{"compound": "rock-salt SrSe", "space_group": "Fm-3m", "method": "DFT-PBEsol", "remark": "without LO-TO splitting", "highest Γ-point phonon frequency [1/cm]": 137, "experimental value": "zone-centre TO phonon = 141 cm⁻¹"}
{"compound": "HfRh3", "space_group": "Pm-3m", "method": "DFT-PBEsol", "single-crystal elastic constant C44 [GPa]": 170.5, "ν_VRH": 0.283, "polycrystalline longitudinal sound velocity [km/s]": 5.513, "polycrystalline shear wave velocity [km/s]": 3.033, "Debye temperature from elastic constants [K]": 410.4, "experimental value": "Debye temperature = 400 K (calorimetric, annealed 3 h at 1700 C)"}
{"compound": "Mo2CGe", "space_group": "P-6m2", "method": "DFT-PBEsol", "remark": "without LO-TO splitting", "highest Γ-point phonon frequency [1/cm]": 588}
{"compound": "rock-salt ScSe", "space_group": "Fm-3m", "system": "+0.75% uniaxial strain along [110]", "method": "DFT-PBE", "electronic density of states near the Fermi level (within about 0.2 eV) [states/eV per atom]": 0.643, "Fermi velocity averaged over the Fermi surface [10⁵ m/s]": 6.228, "ħω_p (directional average) [eV]": 5.802, "bulk resistivity × MFP, directional mean [10⁻¹⁶ Ω m²]": 9.706, "E_strained − E_unstrained [meV atom⁻¹]": 0.255, "uniaxial stress σ (positive in tension) [GPa]": 0.557}